GaNiTa (I4mm)
functional: PBEsol
elastic Debye temperature: 350.1 K

Rh₂Sn (0 0 1) surface (Pnma), film thickness 8.0 Å
functional: r2SCAN
mean distance to the nearest neighbour: 2.646 Å
distance between the film's outermost nuclei: 6.511 Å
shortest distance between two atoms: 2.530 Å

AuInNiSn (0 1 0) surface (C2/m), film thickness 4.1 Å
functional: HSE06
remark: doubtful: it includes the strain energy of another functional's geometry
surface energy: 0.94 J/m2

BaGe₂Mg₂ (1 0 0) surface (I4/mmm), film thickness 6.9 Å
functional: r2SCAN
work function: 3.54 eV

In₂Te₃Zr (C2/m)
functional: PET-OMat-S (machine-learned potential)
formation energy: -0.55 eV/atom

AgS₂Y (Pnma), neutral Y vacancy (V_Y), 32-site supercell
functional: HSE06
theoretical widest gap near the Fermi level: 2.264 eV
theoretical gap between filled and empty levels: 0.000 eV

Ge₃Ni₂Sc (1 0 1) surface (I4/mmm), film thickness 7.7 Å
functional: HISS
work function: 4.81 eV

C₂HfNTi₂ (P3m1), neutral C vacancy (V_C) (next to 6 Ti), 54-site supercell
functional: vdW-DF2
density of states within about 0.4 eV of the Fermi level: 0.261 states/eV per atom

Au₃TiZn₂ (P4/mmm), Cu on the Zn site (Cu_Zn), 1 of 8 replaced
functional: PBEsol
density of states within about 0.4 eV of the Fermi level: 0.535 states/eV per atom
spin polarisation near the Fermi level: 5.61 %
net spin moment of the cell: 3.278 μB
largest spin moment on one atom: 0.653 μB

As₂Ba₈N₄PSbZn₄ (Cm)
functional: r2SCAN
remark: doubtful
hole mass (harmonic mean over directions): 0.305 m_e

As₂PPd₈ (C2/m)
functional: PET-MAD-S 1.6 (machine-learned potential)
bulk modulus: 144 GPa

CdCl₆CsTl (P312), neutral Cl vacancy (V_Cl), 27-atom simulation cell, with respect to the elemental phases
functional: r2SCAN
formation energy: 1.83 eV

BrI₄Na₅ (I4/mmm)
functional: PET-MAD-S 1.6 (machine-learned potential)
remark: without LO-TO splitting
highest zone-center phonon: 187 cm-1

La5Pb3C (P63/mcm), P substituting for C, 1 in 4
functional: PBEsol
density of states within about 0.4 eV of the Fermi level: 0.900 states/eV per atom

Sr₂Ta₂O₇ (strontium pyrotantalate) (C2/m), (1 1 0)-oriented surface, film thickness 5.6 Å
functional: r²SCAN+D3(BJ)
surface energy: 0.80 J/m2

Pt₄Si₄TiZr₂ (Immm)
functional: LAK
remark: doubtful: it includes the strain energy of another functional's geometry
energy of mixing from Zr3Pt4Si4 and Ti3Pt4Si4 in the Immm structure: 47.54 meV/atom